When magnesium substituting for silver (Mg(Ag)) (site 4 of 6) in AuAg3In2 (space group P3m1) (1 in 24) is calculated with GGA-PBEsol, the near-Fermi-level density of states (DOS, window half-width ≈ 0.4 eV) is 0.329 states/eV per atom. When Sc2Cu2Hf2AsS7 (space group Pmc21) (far pair) is calculated with r2SCAN meta-GGA (remark: doubtful: the cell, or its vacuum, may be too small for this result), the pair interaction energy (negative = attractive) is -0.026 eV. When yttrium substituting for hafnium (Y(Hf)) (12-fold site) in Hf5Te4 (space group I4/m) (10% Y) is calculated with AM05, the near-Fermi-level density of states (DOS, window half-width ≈ 0.4 eV) is 0.630 states/eV per atom. When a SbGaS2Te(010) slab (space group Cc) (13.9 Å film) is calculated with GGA-PBEsol, the mean NN distance is 2.385 angstrom, the geometric slab thickness excluding atomic radii is 13.30 angstrom and the shortest interatomic contact is 2.230 angstrom. We ran HSE12s on Ni3Fe (space group P4/mmm) and found that its calculated band gap is 0.00 eV. When a sheet of SnSe2 (space group R-3m) (5 layers) is calculated with r2SCAN+D3(BJ), the electron affinity is 5.61 eV. Experiment gives SnSe2 (P-3m1) an electron affinity of 5.18 eV (n-type). We ran MACE-MPA-0 (machine-learned potential) on TiCoPtAl (space group I-4m2) and found that its bulk modulus is 203 GPa. When a vacancy-ordered double perovskite Cs2SnBr6(111) slab (space group Fm-3m) (12.5 Å film) is calculated with DFT-LDA, the calculated band gap is 1.46 eV. We ran GGA-PBEsol on a (0001) surface slab of CoNi3Cu2 (about 12 Å thick, with Pt for the outermost Ni) and found that its near-Fermi-level density of states (DOS, window half-width ≈ 0.2 eV) is 0.920 states/eV per atom and its maximum atom-resolved spin moment is 1.756 μ_B. When a neutral V vacancy (site 1 of 4) in V15Al (space group Pm-3m) (32-atom cell) is calculated with r2SCAN meta-GGA, the mean outward displacement of first-shell atoms from the defect site is -0.107 angstrom and the maximum host-atom displacement Δr_max is 0.107 angstrom. We ran DFT-LDA on lithium substituting for magnesium (Li(Mg)) in MgCd3SSe3 (space group Cm) (1 in 4) and found that its calculated max. energy gap near E_F is 0.906 eV and its calculated HOMO-LUMO gap is 0.000 eV. We ran PBEsol+U on a wolframite-type InVO4(001) slab (4.9 Å film) and found that its electron affinity is 5.17 eV. When a Sc2W2C3(001) slab (space group C2/m) (10.3 Å film) is calculated with DFT-LDA (remark: doubtful: it includes the strain energy of another functional's geometry), the surface energy γ is 2.51 J m⁻². When a neutral interstitial hydrogen atom (H(i)) in Ca2Pt4GaSi3 (space group P-4m2) (40-atom cell, from the pure elements) is calculated with N12 (remark: doubtful: it includes the strain energy of another functional's geometry), the formation energy is 0.42 eV. We ran r2SCAN+D3(BJ) on AsS2 (space group P21) and found that its calculated max. energy gap near E_F is 1.465 eV and its calculated HOMO-LUMO gap is 1.465 eV. When a BaAu3Si(11-20) slab (space group R3m) (6.8 Å film) is calculated with GGA-PBEsol (remark: doubtful: the cells may differ in a second way, such as a distortion that only some of them made, so their differences needn't come from the stated change), the E_vac − E_F is 3.91 eV. We ran GGA-PBEsol on a ZnAl(110) slab (space group P4/mmm) (6.0 Å film) and found that its E_vac − E_F is 4.50 eV. When a neutral indium monovacancy (V(In)) in NbAgIn2 (space group P4/mmm) (32-atom cell, from the pure elements) is calculated with HSE06 hybrid DFT (remark: doubtful: it includes the strain energy of another functional's geometry), the formation energy is 1.79 eV. When Mo substituting for Bi in BaBi2O6 (space group Fddd) (1 in 8) is calculated with GGA-PBEsol, the calculated max. energy gap near E_F is 1.116 eV and the calculated HOMO-LUMO gap is 0.000 eV. In the lab, undoped BaBi2O6 (P-31m) shows an optical gap of 1.93 eV (diffuse reflectance). We ran SevenNet-l3i5 (machine-learned potential) on barium substituting for strontium (Ba(Sr)) in SrPd4Ag (space group F-43m) (1 in 4) and found that its substitution energy E_sub is 0.41 eV. We ran WC on Ru2Al3Ga (space group C2) (remark: doubtful: it includes the strain energy of another functional's geometry) and found that its E_f is -0.62 eV/atom. We ran MN15-L on Sr2MgPd4Si3 (space group P-4m2) and found that its near-Fermi-level density of states (DOS, window half-width ≈ 0.4 eV) is 0.498 states/eV per atom. We ran LDA (VWN) on a Sc4HfAl2(0001) slab (space group R-3m) (7.3 Å film) and found that its near-Fermi-level density of states (DOS, window half-width ≈ 0.2 eV) is 1.726 states/eV per atom. When ScTiN (space group Pnma) is calculated with vdW-DF-cx (remark: doubtful: it includes the strain energy of another functional's geometry), the E_f is -1.37 eV/atom.